Formula  Symmetry  Theory  Result
Zr2MnPd  P4/mmm, #123  DFT-r2SCAN  unscreened intraband plasma energy 4.56 eV; minimum Drude plasma frequency over polarization directions 3.95 eV; lowest plasmon energy ħω_pl 13.50 eV; Q_LSP (−ε′/ε″) at 633 nm 0.25; percentage of solar radiation absorbed by an opaque slab 41 %; T_vis of a 10 nm film 26 %
CoInZrSe3  Cmcm, #63  r2SCAN shifted to the HSE06 gap  long-wavelength refractive index 3.73; ε∞ 13.9; index of refraction at 589 nm 4.04; birefringence Δn at long wavelengths 0.603; birefringence at 589 nm 0.301; optical absorption edge at 1 μm⁻¹ (direct transitions only) 0.94 eV